DFT results

[HSE06 on r2SCAN geometries] amorphous InGaZnO4 with a low mass density of 5.53 g cm⁻³, O atom (bonded to 2 In, 1 Ga and 1 Zn; 3.56 Å from the defect) at interstitial H (charge +1; as a hydroxyl; nearest metals Ga at 2.4 Å, Ga at 2.5 Å, In at 2.7 Å, Ga at 2.8 Å and In at 3.5 Å) (remark: such values missed their lab check; a learned potential made the glass): quadrupole coupling C_Q of ¹⁷O = -2.23 MHz
[RPBE ΔSCF on r2SCAN+rVV10 geometries] Mo(110) surface with a 1/2 ML (2×1) oxygen overlayer in threefold sites, C atom (in C3H9Si; bonded to 3 H and Si; one of 3 alike) of the adsorbed product of the step SiMe3(NMe2) → SiMe3* + NMe2*, coverage 0.89 per nm² (remark: not checked against measurements; the product may have lower forms; the hole is probably overscreened in this small cell): core-level C 1s binding-energy shift (relative to C bonded to 3 H and Si in gaseous SiMe3(NMe2), after adding the adsorbate-free surface's work function) = -0.33 eV
[HSE06] AsGaIn≡As• defect near the interface of Al2O3 on As-ended In0.5Ga0.5As(001), 1.3 Å into the In0.5Ga0.5As from interface 1, the upper As-terminated (001) face of In0.5Ga0.5As against Al2O3, total charge +1, reaction: As-H + H in a bond of the channel → bare As + H2 (remark: one path at one site in one model; the bonds that change differ from those named; not checked against measurements): reverse barrier = 0.73 eV
[r2SCAN+rVV10 with HSE06 band edges] γ-InSe (R3m), Sn on Se's site, on the 3a site with 3 In neighbours at a mean 2.65 Å (remark: a further charge may be stable; a charge may not be stable): lowest stable charge = -2 e